Simulation summary

magnesium zinc phosphide (Mg2ZnP2) (P3m1), point defect V_Zn by r2SCAN with HSE06 band edges (remark: further charges may be stable) => emission width at 300 K (electron capture at charge +4) 0.33 eV
Hg2CdZnS4 (I-42m), Li on Cd's site, in the growth that favours it most by r2SCAN with HSE06 band edges => formation energy with Fermi level in mid gap 0.32 eV
titanium manganese silicide (TiMnSi2) (Pbam), (110) surface, 2 Si termination above 2 Ti by r2SCAN => work function 4.2 eV
zirconium nickel silicide (ZrNi2Si2) (I4/mmm), (001) surface, Si termination above 2 Ni by r2SCAN => work function 4.5 eV